Cu2WS2Se2 (P2), sheet, 2 layers; PBE+D3(BJ); electron affinity χ: 4.1 eV
(100)-oriented orthorhombic Ga3NAs2 surface (Imm2), 7.6 Å film; r2SCAN meta-GGA; electron affinity χ: 4.0 eV
diamond cubic Si (Fd-3m), (111) surface, 6.3 Å film, hydrogen-capped; r2SCAN meta-GGA; electron affinity χ: 3.4 eV
beta-CdH2O2, 2D sheet, 3 layers; rev-vdW-DF2; electron affinity χ: 2.7 eV
(11-20)-oriented rhombohedral bismuth antimonide surface (R3m), 6.7 Å film; GGA-PBE; electron affinity χ: 4.3 eV
(11-20)-oriented rhombohedral ordered NaCl0.5Br0.5 surface (R-3m), 11.9 Å film; HSE06@PBE; electron affinity χ: 1.7 eV
chalcopyrite AgGaS2 (I-42d), (110) surface, 6.1 Å film; DFT-LDA; electron affinity χ: 4.3 eV
(010)-oriented orthorhombic lanthanum orthoantimonate surface (Pbcn), 12.9 Å film; PBE0@PBE; electron affinity χ: 1.7 eV
(010)-oriented orthorhombic SnSi2Ge3 surface (Imm2), 12.1 Å film, hydrogen-capped; AM05; electron affinity χ: 3.3 eV
(100)-oriented layered perovskite KLaTiO4 surface, 5.7 Å film; r2SCAN meta-GGA; electron affinity χ: 1.7 eV
Sn2GeSi (R3m), (11-20) surface, 6.4 Å film, hydrogen-capped; GGA-PBEsol; electron affinity χ: 3.7 eV
(001)-oriented rock-salt rubidium fluoride surface, 16.8 Å film; HSE06@PBE; electron affinity χ: 0.6 eV
mercuric telluride, film with its surfaces parallel to the (110) planes, about 7 Å thick, with S for the outermost Te; GGA-PBEsol; electron affinity χ: 5.3 eV
ordered Hf0.75Zr0.25S2, 2D sheet; PBE0@PBE; electron affinity χ: 4.4 eV
monoclinic ordered SnSe1.25S0.75 (Cm), 2D sheet, 1 layer; PBE+D3(BJ) (remark: doubtful); electron affinity χ: 5.3 eV
(11-20)-oriented trigonal ordered Mg0.5Zn0.5O surface (P3m1), 6.6 Å film; PBEsol+D3; electron affinity χ: 3.3 eV
(110)-oriented zinc-blende gallium bismide surface, 9.1 Å film; GGA-PBE; electron affinity χ: 4.0 eV
(100)-oriented monoclinic Sc5InN6 surface (C2/m), 6.8 Å film; GGA-PBE; electron affinity χ: 2.9 eV
α-stannous oxide (P4/nmm), 2D sheet, 2 layers; PBE+D3(BJ); electron affinity χ: 3.5 eV [measured: SnO (P4/nmm): electron affinity = 3.8 eV (printed film about 4 nm thick, UPS)]
(11-20)-oriented rhombohedral InGaPAs surface (R3m), 4.1 Å film; GGA-PBE; electron affinity χ: 3.6 eV
Cd3SeTe2 (Imm2), (010) surface, 20.2 Å film; GGA-PBEsol; electron affinity χ: 4.4 eV
(10-10)-oriented wurtzite copper(I) hydride surface, 9.8 Å film; GGA-PBEsol; electron affinity χ: 3.9 eV
4H-SnSe2 (P63mc), sheet, 2 layers; HSE06 hybrid DFT; electron affinity χ: 5.2 eV [measured: SnSe2 (P-3m1): electron affinity = 5.18 eV (n-type)]
In2GaAsSb2 (Imm2), (010) surface, 20.2 Å film; HSE06 hybrid DFT; electron affinity χ: 4.5 eV